DFT results

## NbPt2Si3 (space group Pmc21), As substituting for Si (next to 1 Nb, 5 Pt and 2 Si), 1 in 12
PBE results
density of states within about 0.4 eV of the Fermi energy: 0.284 states/eV per atom

## TiMo₃N₄ (space group P6̄m2, no. 187), substitutional Sb on the Mo site (site 2 of 2), 1/12 substitution
PBEsol results
density of states within about 0.4 eV of the Fermi energy: 0.416 states/eV per atom

## Co2NiAgAl4 (space group Pmmm)
revPBE results
density of states within about 0.4 eV of the Fermi energy: 0.445 states/eV per atom
spin polarisation of the electronic states near the Fermi level: -0.10 %
largest on-site spin moment: 0.554 μB

## Zr₄CN₃ (space group P4/mmm, no. 123), at a (001) biaxial strain of +2.4%
r2SCAN results
density of states within about 0.4 eV of the Fermi energy: 0.309 states/eV per atom